Calculated properties

Co substituting for Mg (site 2 of 2) in Mg2SiO4 (P-3m1) (1 in 12) was studied in TM, where its total spin moment per cell equals 1 μ_B and its maximum site-projected spin moment equals 0.883 μ_B. Within PBEsol, Au substituting for Mg in MgCN2 (P63/mmc) (1 in 18) is found to have a total spin moment per cell of 1 μ_B and a maximum site-projected spin moment of 0.383 μ_B. Within r2SCAN, Mn substituting for Li in Rb2LiAs (Cmcm) (1 in 8) is found to have a total spin moment per cell of 4 μ_B and a maximum site-projected spin moment of 3.924 μ_B. Within MS-B86bl, Ti substituting for Mg in Mg2GeO4 (I41/amd) (1 in 8) (remark: doubtful: the moment doesn't fit the electron count, so bands are partly filled on this k-mesh) is found to have a total spin moment per cell of 1.271 μ_B and a maximum site-projected spin moment of 1.158 μ_B. Within r2SCAN, Pb substituting for Ni in B2 NiMn (Pm-3m) (1 in 16) (remark: doubtful) is found to have a total spin moment per cell of 75.75 μ_B. Co substituting for Ge in hexagonal GeSb4Te7 (1 in 4) was studied in LDA, where its total spin moment per cell equals 2.933 μ_B and its maximum site-projected spin moment equals 1.935 μ_B. P substituting for S (site 2 of 4) in In3Ga5Se4S4 (P1) (1 in 8) was studied in rVV10 (remark: doubtful: the moment doesn't fit the electron count, so bands are partly filled on this k-mesh), where its total spin moment per cell equals 0.555 μ_B and its maximum site-projected spin moment equals 0.079 μ_B. Within PBEsol, the neutral O vacancy (site 2 of 4) in Al2V2O7 (C2/c) (44-atom cell) is found to have a total spin moment per cell of 10 μ_B and a maximum site-projected spin moment of 1.372 μ_B.